Formula & System & Theory & Remark & Binding energy (positive if bound) relative to interstitial H 4.9 Å into the amorphous InGa3Zn2O8 (Fermi level at the VBM of amorphous InGa3Zn2O8) [eV] & Binding energy (positive if bound) relative to interstitial H 4.9 Å into the amorphous InGa3Zn2O8 (Fermi level at mid-gap of amorphous InGa3Zn2O8) [eV] & Binding energy (positive if bound) relative to interstitial H 4.9 Å into the amorphous InGa3Zn2O8 (Fermi level at the CBM of amorphous InGa3Zn2O8) [eV] \\
\hline
Ge_Ga + H near the interface of amorphous HfO$_2$ on amorphous InGa$_3$Zn$_2$O$_8$ & depth in a-InGa$_3$Zn$_2$O$_8$ = 3.3 Å, relative to interface 1 & DFT (r2SCAN) & one site in one model; includes a wider rearrangement of the stack; not checked against measurements & -0.14 & -0.14 & -0.14 \\